DFT results

Task: estimate the PBEsol result for BaPbTi2O6 [P4/mmm].
Answer: heat of formation -2.83 eV/atom

Q: What does MACE-MPA-0 (machine-learned potential) give for ordered ZnS₀.₈Se₀.₂ [Cm] (remark: without LO-TO splitting)?
A: The maximum zone-center phonon frequency (no LO-TO splitting) is 307 1/cm.

Task: estimate the SCAN result for LiZnGa2 [P2/m].
Answer: DOS within ~0.4 eV of E_F 0.259 states/eV per atom

Q: What does PBE give for CdMgC₂S₆ [R3̄] (+1% equibiaxial strain in (0001))?
A: The effective mass of electrons is 0.52 m_e.